| compound | case | theory | remark | 0 K thermochemical threshold energy [eV] |
|---|---|---|---|---|
| dissociative electron ionisation of an isolated CdO molecule into Cd⁺, neutral O and 2 outgoing electrons | - | CCSD(T)//ωB97X-D3(BJ) | not checked against measurements; the neutral has a lower form | 9.58 |
| gas-phase electron-impact dissociative ionization CF2BrI + e⁻ → I⁺ + CF2Br + 2e⁻ | - | r²SCAN-D4//ωB97X-D3(BJ) | - | 12.31 |
| the gas-phase dissociative ionization e⁻ + CHF=CH → CHFC + H⁺ + 2 e⁻ | parent molecule: 2-fluorovinyl radical | PBE0-D3(BJ)//ωB97X-D3(BJ) | not checked against measurements | 17.87 |
| gas-phase ion-pair dissociation e⁻ + RuH2(CO)2 → RuH(CO)2⁺ + H⁻ + e⁻ | - | PBE0-D3(BJ)//ωB97X-D3(BJ) | not checked against measurements | 9.67 |